DFT results

Compound, Space group, Theory, Field gradient Vzz (Cs) [×10²¹ V/m²], Field gradient Vzz (K) [×10²¹ V/m²], Field gradient Vzz (Mo) [×10²¹ V/m²], Field gradient Vzz (Br) [×10²¹ V/m²], Field gradient's asymmetry (Br), Quadrupole coupling size (Br) [MHz]
MoKCs₂Br₆, Fm-3m, r²SCAN+U+rVV10, 0.00, 0.00, 0.00, 21.9, 0.00, 163